Formula & Symmetry & Functional & Energy above competing phases [meV/atom] \\
\hline
Mg14Ge17N32 & P1 & r²SCAN & 32 \\
SrSi4O9 & P21, No. 4 & r²SCAN & 35 \\